Sn2Te5 (space group C2/m) was studied in PET-MAD-S 1.6 (machine-learned potential), where its minimum optical phonon frequency ω_min at the Γ point (imaginary modes negative) equals 25.09 1/cm.